Calculated properties

Formula, Space group, Case, Theory, Mean distance to the nearest neighbour [Å], Distance between the film's outermost nuclei [Å], Shortest distance between two atoms [Å]
orthorhombic ZnP₂ (zinc diphosphide), Pna2₁, "(010)-oriented surface, 5.1 Å slab", r2SCAN meta-GGA, 2.213, 3.792, 2.070